First-principles data

At the DFT-PBEsol level, the LuO4W (0 1 0) surface (P2/c, no. 13) (slab thickness = 11.0 Å) shows a density of states within about 0.2 eV of the Fermi level of 0.594 states/eV per atom.
According to optB86b-vdW, Au substituting for Pd in CaMgPd2Si2 (P-3m1) (1 in 18) has a density of states within about 0.4 eV of the Fermi level of 0.416 states/eV per atom.
At the DFT-r2SCAN level, the ordered TiW0.5Mo0.5C2 (0 1 0) surface (C2/m, no. 12) (slab thickness = 6.1 Å) shows a mean distance to the nearest neighbour of 2.055 Å, a distance between the film's outermost nuclei of 4.628 Å and a shortest distance between two atoms of 1.992 Å.
According to HSE12, Ag8Cu (P-31m, no. 162) (remark: doubtful) has a density of states within about 0.4 eV of the Fermi level of 0.258 states/eV per atom.
According to r²SCAN+SOC, MoN2Zr (P-6m2, no. 187) has a density of states within about 0.4 eV of the Fermi level of 0.386 states/eV per atom.
According to DFT-HSE06, the P_C defect in CHf3N4Zr2 (I4mm, no. 107) (1/5 substitution) has a substitution energy of 1.7 eV.
According to DFT-HSE06, the Sb_Se defect (next to 4 Hg) in ordered Mg0.6Hg0.4Se (I-4m2, no. 119) (1/25 substitution) (remark: doubtful: a missing or small moment may come from starting with too little spin, or none) has a substitution energy of 1.9 eV.
According to DFT-PBEsol, the neutral Fe_Co defect (next to 12 Co) in Co7Fe (Fm-3m, no. 225) (32 atoms/cell) has a density of states within about 0.4 eV of the Fermi level of 1.140 states/eV per atom, a spin polarisation near the Fermi level of -45.11 %, a net spin moment of the cell of 56.28 μB and a largest spin moment on one atom of 2.612 μB.
According to DFT-HSE06, the (101) surface of La2Ni2Ag (P4/mbm) (11.8 Å film) (remark: doubtful: it includes the strain energy of another functional's geometry) has a surface energy of 1.1 J/m2.
At the DFT (LDA) level, the neutral Li_i defect in AgCl6Na (P-1, no. 2) (32 atoms/cell) shows a net spin moment of the cell of 0.934 μB and a largest spin moment on one atom of 0.188 μB.
According to DFT-PBEsol, the GaLa6Sb2 (10-10) surface (P-62m, no. 189) (slab thickness = 22.1 Å) has a work function of 2.9 eV.
At the DFT-PBEsol level, the (001) surface of Pd6NiIn5 (Immm) (6.5 Å film) shows a density of states within about 0.2 eV of the Fermi level of 0.512 states/eV per atom.